ωB97X-D3(BJ) run on the gas-phase silylation BBr3 + Si2H6 → BBr2SiH3 + SiH3Br finished: length of the new boron–silicon bond in the first reaction product = 2.01 Å, B-Si Mayer BO (bond formed, product 1) = 0.97, Hirshfeld stockholder charge on the first product's boron atom = 0.03 e, d(Si–Br) of the new bond in the second product = 2.21 Å, BO_Mayer(Si–Br) of the new bond in product 2 = 1.13, Hirshfeld charge at the Si center of the second product = 0.31 e
ωB97X-D3(BJ) run on BBr3 + SiH4 → BBr2SiH3 + HBr (silylation, gas phase) finished: length of the new boron–silicon bond in the first reaction product = 2.01 Å, B-Si Mayer BO (bond formed, product 1) = 0.97, Hirshfeld stockholder charge on the first product's boron atom = 0.03 e, d(H–Br) of the new bond in the second product = 1.42 Å, BO_Mayer(H–Br) of the new bond in product 2 = 0.99